When Nb$_{5}$Si$_{3}$ [I4/mcm] is calculated with r2SCAN+rVV10//rev-vdW-DF2, the enthalpy of formation at 298 K (harmonic approximation) is -0.750 eV/atom.